AgPd6Pt in P4/mmm | r²SCAN+SOC | density of states within about 0.4 eV of the Fermi energy: 1.368 states/eV per atom
pseudobrookite-type magnesium dititanate, zinc at the titanium position, substituted fraction x = 1/12 | r²SCAN+rVV10 | net spin magnetic moment per cell: 2 Bohr magnetons | maximum local spin moment: 0.568 Bohr magnetons
IrO6Sr4 in R-3c, bromine at the oxygen position, substituted fraction x = 1/24 | r²SCAN+D3(BJ) | net spin magnetic moment per cell: 3 Bohr magnetons | maximum local spin moment: 0.522 Bohr magnetons
Ca2LiO6Ru in P21/c, neutral missing calcium atom, 40-atom cell, chemical potentials of the pure elements | DFT (LDA) (remark: doubtful: it includes the strain energy of another functional's geometry) | energy of formation: 8.9 eV
CuIn5 in I4/mcm, (100) surface, 10.4 Å film | DFT-PBEsol | density of states within about 0.2 eV of the Fermi energy: 0.464 states/eV per atom
K3TaSeTe3 in R3m, neutral Te-on-Ta antisite, 32-atom cell | DFT-r2SCAN | computed maximum bandgap in the neighbourhood of the Fermi energy: 0.990 eV | computed energy gap between occupied and unoccupied states: 0.289 eV
BeHg2SeTe3Zn in Pm | DFT-PBEsol | V/N: 28 Å3/atom
Cl6Cr2In in P-31m | r²SCAN+rVV10 | density of states within about 0.2 eV of the Fermi energy: 0.773 states/eV per atom | spin polarization ratio near the Fermi energy: 100 % | maximum local spin moment: 3.279 Bohr magnetons